Q: What does r2SCAN meta-GGA give for Li₂MnTe₂ [P4̄2m, no. 111]?
A: The computed smallest direct gap is 1.94 eV.